At the hybrid DFT (HSE06) level, Zr2(BO4)(PO4) [I-4] shows a calculated smallest direct band-gap energy E<sub>g</sub>,dir of 5.03 eV. According to r2SCANh, CaC2 [P2] has a calculated smallest direct band-gap energy E<sub>g</sub>,dir of 1.71 eV, a ρ of 2.19 g/cm³ and an energy above the lowest-energy combination of other phases of 161 meV atom⁻¹. Experimentally, CaC2 (triclinic) has a density of 2.2 g/cm³ (pycnometric). At the r2SCANh level, MgVO<sub>2</sub> [I4<sub>1</sub>/amd, No. 141] shows a calculated smallest direct band-gap energy E<sub>g</sub>,dir of 3.62 eV and a ρ of 4.64 g/cm³. At the hybrid DFT (HSE06) level, NaMn<sub>3</sub>AlO<sub>8</sub> [R-3m, No. 166] shows a calculated smallest direct band-gap energy E<sub>g</sub>,dir of 3.74 eV, a ρ of 4.22 g/cm³ and an energy above the lowest-energy combination of other phases of 84 meV atom⁻¹. According to hybrid DFT (HSE06), InRuO4 [P2/c] has a calculated smallest direct band-gap energy E<sub>g</sub>,dir of 2.29 eV. According to hybrid DFT (HSE06), Li8GeO3N2 [I-4m2] has a calculated smallest direct band-gap energy E<sub>g</sub>,dir of 4.06 eV. At the hybrid DFT (HSE06) level, Pb<sub>2</sub>ScOsO<sub>6</sub> [C2/m, No. 12] shows a calculated smallest direct band-gap energy E<sub>g</sub>,dir of 2.13 eV, a ρ of 9.57 g/cm³ and an energy above the lowest-energy combination of other phases of 2 meV atom⁻¹. According to r2SCAN+rVV10, SnNbF6 [P21/c] has a calculated smallest direct band-gap energy E<sub>g</sub>,dir of 2.71 eV. At the hybrid DFT (HSE06) level, BeH2 [Pnma] shows a calculated smallest direct band-gap energy E<sub>g</sub>,dir of 7.16 eV. At the hybrid DFT (HSE06) level, K<sub>2</sub>LiSb<sub>3</sub>O<sub>9</sub> [Pnn2, No. 34] shows a calculated smallest direct band-gap energy E<sub>g</sub>,dir of 4.04 eV. At the hybrid DFT (HSE06) level, SiB<sub>2</sub>O<sub>5</sub> [P3<sub>1</sub>21, No. 152] shows a calculated smallest direct band-gap energy E<sub>g</sub>,dir of 8.42 eV. At the r2SCAN+rVV10 level, Zr<sub>2</sub>MoO<sub>7</sub> [P-1, No. 2] shows a calculated smallest direct band-gap energy E<sub>g</sub>,dir of 1.57 eV. According to r2SCAN+U, Li4Cu3NiO7F [R3m] has a calculated smallest direct band-gap energy E<sub>g</sub>,dir of 0.29 eV. According to hybrid DFT (HSE06), Li<sub>5</sub>Al<sub>2</sub>CrNb<sub>2</sub>O<sub>10</sub> [R-3m, No. 166] has a calculated smallest direct band-gap energy E<sub>g</sub>,dir of 2.77 eV. According to hybrid DFT (HSE06), Ca<sub>3</sub>Sc<sub>2</sub>O<sub>6</sub> [R-3c, No. 167] has a calculated smallest direct band-gap energy E<sub>g</sub>,dir of 5.18 eV, a ρ of 3.61 g/cm³ and an energy above the lowest-energy combination of other phases of 118 meV atom⁻¹. According to hybrid DFT (HSE06), KGa<sub>2</sub>SbSe<sub>2</sub> [P-4m2, No. 115] has a calculated smallest direct band-gap energy E<sub>g</sub>,dir of 0.84 eV.